According to GGA-PBE, a neutral arsenic-on-antimony antisite (AsSb) in Al₄PAs₂Sb (space group P-42m) (64-atom cell, from the pure elements) has a formation energy of -0.90 eV. At the HSE06@PBE level, a beta-germanium nitride(0001) slab (6.2 Å film) shows an electron affinity of 4.83 eV. According to GGA-PBE, the (11-20) surface of Ca2N (space group R-3m) (9.0 Å film) has a surface energy of 0.82 J/m2. According to GGA-PBE, In substituting for Al (site 1 of 2) in Al4Hf2C5 (space group R-3m) (25% In) has a density of states within about 0.4 eV of the Fermi level of 0.131 states/eV per atom. At the SevenNet-0 (machine-learned potential) level, ScInAl2O6 (space group R3) shows a volume of 10.3 Å³/atom. According to PET-OMat-S (machine-learned potential), the (10-10) surface of Ni2P (space group P-62m) (5.0 Å film) has a surface energy of 1.38 J/m2. At the PBE+D3(BJ) level, an AuCu₂(11-20) slab (space group P-3m1) (5.4 Å film) (remark: doubtful: it includes the strain energy of another functional's geometry) shows a surface energy of 1.90 J/m2. According to SCAN, a neutral In-on-As antisite (site 2 of 2) in In5NP2As2 (space group Cm) (30-atom cell) has a calculated gap between filled and empty levels of 0.000 eV.